First-principles data

formula; space group; theory; average electron effective mass [m_0]
Pb2Cs2STe2; C2/m, no. 12; vdW-DF3-opt2; 0.56
Sc2O2S; P-3m1, no. 164; WC; 0.79
Al3AsSb2; P3m1, no. 156; DFT (r2SCAN); 0.13
Ga2SeTe2; Cc, no. 9; DFT (r2SCAN); 0.31
CdMgCa2Sr2As2Sb2; Cm, no. 8; DFT (LDA); 0.27
NaBC; P-6m2, no. 187; DFT (r2SCAN); 0.34
Ca2ThTe3S; Amm2; DFT (r2SCAN); 0.54
Al5NP4; Imm2, no. 44; DFT (r2SCAN); 0.43